## pristine Cu(111), reaction Hf(NMe2)4 → C8H23HfN4* + H* (by C-H scission; Hf(NMe2)4 = tetrakis(dimethylamido)hafnium) at a full inhibitor layer of acetylacetone (enol) (bound by Hacac → C5H7O2* + ½ H2; 2.7 per nm²), less one molecule per cell,, 1.48 nm² surface unit cell, gas-phase pressure of 10 Pa
transition-state theory on optB88-vdW//r2SCAN+rVV10 results
remark: not checked against measurements; the inhibitors move aside, over an unknown barrier; with estimated vibrations
log10 of the rate constant of the reaction from the adsorbed state in s⁻¹ (250 °C): 3.6

## amorphous Al<sub>2</sub>O<sub>3</sub> with 7.2 OH/nm², reaction O-H* + Si(nBu)(OH)3 → O-Si(nBu)(OH)2* + H2O (Si(nBu)(OH)3 = butyltrihydroxysilane), 1.11 nm² surface unit cell, gas-phase pressure of 10 Pa
transition-state theory on HSE06-D3(BJ)//r2SCAN+rVV10 results
remark: r2SCAN+rVV10 missed its lab check on sticking probabilities; a lower path may exist; one patch of a glass that a learned potential made; the saddle covers only part of the step; the slab has a lower form; with estimated vibrations
log10 of the rate constant of the reaction from the adsorbed state in s⁻¹ (250 °C): 1.1

## a-WO<sub>3</sub> surface (4.1 OH nm⁻²) representing the native oxide of tungsten, reaction O-[C5H13O2Si]* + Ru(EtCp)2 → O-Ru(EtCp)* + [C5H13O2Si]EtCp (Ru(EtCp)2 = bis(ethylcyclopentadienyl)ruthenium) at a full inhibitor layer of trimethoxy(propyl)silane (bound by Si(nPr)(OMe)3 + H* → SiC5H13O2* + CH4O; 2.0 per nm²), less one molecule per cell,, 1.46 nm² surface unit cell, gas-phase pressure of 10 Pa
transition-state theory on HSE06-D3(BJ)//r2SCAN+rVV10 results
remark: not checked against measurements; from a constrained structure, not a true saddle; one patch of a glass that a learned potential made; with estimated vibrations
log10 of the rate constant of the reaction from the adsorbed state in s⁻¹ (250 °C): -38.0

## pristine Ru(0001), reaction PhSH → S* + C6H5* + H* (in which further bonds part too; PhSH = benzenethiol), 1.01 nm² surface unit cell, gas-phase pressure of 10 Pa
transition-state theory on rev-vdW-DF2//r2SCAN+rVV10 results
remark: this method missed its lab check on sticking probabilities; with estimated vibrations
log10 of the rate constant of the reaction from the adsorbed state in s⁻¹ (250 °C): 7.4

## amorphous SiO<sub>2</sub> with 4.1 OH/nm², reaction WF6 → WF5* + F* (opening one of the surface's Si-O bonds), 1.45 nm² surface unit cell, gas-phase pressure of 10 Pa
transition-state theory on HSE06-D3(BJ)//r2SCAN+rVV10 results
remark: r2SCAN+rVV10 missed its lab check on sticking probabilities; one patch of a glass that a learned potential made; the slab has a lower form; with estimated vibrations
log10 of the rate constant of the reaction from the adsorbed state in s⁻¹ (250 °C): 1.1

## amorphous HfO<sub>2</sub> with 6.7 OH/nm², reaction O-H* + HfI4 → O-HfI3* + HI at a full inhibitor layer of ethanol (bound by EtOH + OH* → C2H5O* + H2O; 5.9 per nm²), 1.19 nm² surface unit cell, gas-phase pressure of 10 Pa
transition-state theory on rev-vdW-DF2//r2SCAN+rVV10 results
remark: not checked against measurements; a lower path may exist; an unconfirmed saddle; one patch of a glass that a learned potential made; with estimated vibrations
log10 of the rate constant of the reaction from the adsorbed state in s⁻¹ (250 °C): 2.4

## pristine Co(0001), reaction MoO2Cl2 → MoO2Cl* + Cl* at a full inhibitor layer of acetic acid (bound by AcOH → C2H3O2* + ½ H2; 6.8 per nm²), 1.47 nm² surface unit cell, gas-phase pressure of 10 Pa
transition-state theory on optB88-vdW//r2SCAN+rVV10 results
remark: not checked against measurements; from a constrained structure, not a true saddle; the adsorbed precursor is ionized, so this holds only at about one per cell; the top may be a constrained point on the way into the layer; with estimated vibrations
log10 of the rate constant of the reaction from the adsorbed state in s⁻¹ (400 °C): 3.5

## amorphous Si<sub>3</sub>N<sub>4</sub> with surface densities of 4.3 NH<sub>2</sub> and 4.3 NH per nm², reaction Ru(tmm)(CO)3 → Ru(tmm)(CO)2* + CO (Ru(tmm)(CO)3 = tricarbonyl(trimethylenemethane)ruthenium) at a full inhibitor layer of butylamine (bound by BuNH2 → C4H11N*; 1.7 per nm²), 1.16 nm² surface unit cell, gas-phase pressure of 10 Pa
transition-state theory on HSE06-D3(BJ)//r2SCAN+rVV10 results
remark: not checked against measurements; an unconfirmed saddle; its edge-sharing tetrahedra may be unusually reactive; one patch of a glass that a learned potential made; the reference layer relaxed to a lower form; the slab has a lower form; with estimated vibrations
log10 of the rate constant of the reaction from the adsorbed state in s⁻¹ (250 °C): -4.9

## 2×1 reconstruction of Si(100) with one NH<sub>2</sub> and one H coadsorbed on each dimer and NH<sub>2</sub> at the same end of every dimer in a row, reaction Si-H* + SiMe3(NMe2) → Si-SiMe3* + HNMe2 (SiMe3(NMe2) = (dimethylamino)trimethylsilane), 1.18 nm² surface unit cell, gas-phase pressure of 10 Pa
transition-state theory on rev-vdW-DF2//r2SCAN+rVV10 results
remark: this method missed its lab check on sticking probabilities; a higher saddle may lie on the way; the saddle covers only part of the step; with estimated vibrations
log10 of the rate constant of the reaction from the adsorbed state in s⁻¹ (250 °C): -3.9

## bare TiN(100), reaction Ru(PhEt)(Et-chd) → Ru(PhEt)* + Et-chd* (Ru(PhEt)(Et-chd) = (1-ethyl-1,4-cyclohexadiene)(ethylbenzene)ruthenium) at a full inhibitor layer of ethanol (bound by EtOH → C2H5O* + ½ H2; 6.7 per nm²), 1.78 nm² cell, gas at 10 Pa
transition-state theory on rev-vdW-DF2//r2SCAN+rVV10 results
remark: not checked against measurements; a surface atom is drawn up, over an unknown barrier; from a constrained structure, not a true saddle; its electronic state is in doubt; with estimated vibrations
log10 of the rate constant of the reaction from the adsorbed state in s⁻¹ (250 °C): -52.3

## Mo(110) + (2×1)-O(3-fold hollow) at θ = 1/2, reaction Hf(NMe2)4 → Hf(NMe2)3* + NMe2* (Hf(NMe2)4 = tetrakis(dimethylamido)hafnium), 1.12 nm² surface unit cell, gas-phase pressure of 10 Pa
transition-state theory on rev-vdW-DF2//r2SCAN+rVV10 results
remark: this method missed its lab check on sticking probabilities; from a constrained structure, not a true saddle; the adsorbed molecule has a nearly broken bond; with estimated vibrations
log10 of the rate constant of the reaction from the adsorbed state in s⁻¹ (250 °C): -17.5

## pristine W(110), reaction HfCp(OMe)3 → Hf(C5H5)(OMe)2* + OMe* (HfCp(OMe)3 = (cyclopentadienyl)trimethoxohafnium), 1.13 nm² surface unit cell, gas-phase pressure of 10 Pa
transition-state theory on optB88-vdW//r2SCAN+rVV10 results
remark: r2SCAN+rVV10 missed its lab check on sticking probabilities
log10 of the rate constant of the reaction from the adsorbed state in s⁻¹ (250 °C): 7.8

## hydroxylated m-ZrO<sub>2</sub>(-111), bridging OH coverage 4.5 nm⁻², reaction O-H* + MoOF4 → O-MoF4(OH)*, 1.33 nm² surface unit cell, gas-phase pressure of 10 Pa
transition-state theory on optB88-vdW//r2SCAN+rVV10 results
remark: r2SCAN+rVV10 missed its lab check on sticking probabilities; includes a rearrangement of the surface; other bonds change too; with estimated vibrations
log10 of the rate constant of the reaction from the adsorbed state in s⁻¹ (250 °C): -1.3

## amorphous Si2N2O with 1.7 NH2, 3.4 OH and 3.4 NH per nm², reaction O-H* + Si3H8 → O-SiH2(SiH3)* + SiH4, 1.18 nm² cell, gas at 10 Pa
transition-state theory on optB88-vdW//r2SCAN+rVV10 results
remark: r2SCAN+rVV10 missed its lab check on sticking probabilities; its edge-sharing tetrahedra may be unusually reactive; one patch of a glass that a learned potential made; the slab has a lower form; with estimated vibrations
log10 of the rate constant of the reaction from the adsorbed state in s⁻¹ (250 °C): -3.2

## Cu<sub>2</sub>O(100) with 5.6 bridging OH per 100 Å² (model for the native oxide on copper), reaction O-[C3H9Si]* + HfCl4 → O-HfCl3* + [C3H9Si]Cl at a full inhibitor layer of (dimethylamino)trimethylsilane (bound by SiMe3(NMe2) + H* → SiC3H9* + C2H7N; 2.8 per nm²), 1.43 nm² surface unit cell, gas-phase pressure of 10 Pa
transition-state theory on HSE06-D3(BJ)//r2SCAN+rVV10 results
remark: not checked against measurements; with estimated vibrations
log10 of the rate constant of the reaction from the adsorbed state in s⁻¹ (250 °C): -11.9

## amorphous InGaZnO4 with 6.9 OH per nm², reaction Ru(tmm)(CO)3 → Ru(tmm)(CO)2* + CO (Ru(tmm)(CO)3 = tricarbonyl(trimethylenemethane)ruthenium) at a full inhibitor layer of (dimethylamino)trimethylsilane (bound by SiMe3(NMe2) + H* → SiC3H9* + C2H7N; 3.4 per nm²), 1.16 nm² cell, gas at 10 Pa
transition-state theory on rev-vdW-DF2//r2SCAN+rVV10 results
remark: not checked against measurements; a structure isn't fully relaxed; from a constrained structure, not a true saddle; one patch of a glass that a learned potential made; the slab has a lower form; with estimated vibrations
log10 of the rate constant of the reaction from the adsorbed state in s⁻¹ (250 °C): -24.7

## amorphous Ta<sub>2</sub>O<sub>5</sub> with 4.7 OH/nm², reaction C3H9Si* + H2 → C3H10Si + H* at a full inhibitor layer of (dimethylamino)trimethylsilane (bound by SiMe3(NMe2) + H* → SiC3H9* + C2H7N; 3.9 per nm²), 1.27 nm² surface unit cell, gas-phase pressure of 10 Pa
transition-state theory on optB88-vdW//r2SCAN+rVV10 results
remark: r2SCAN+rVV10 missed its lab check on layers' densities and losses; one patch of a glass that a learned potential made; the slab has a lower form; with estimated vibrations
log10 of the rate constant of the reaction from the adsorbed state in s⁻¹ (250 °C): -13.6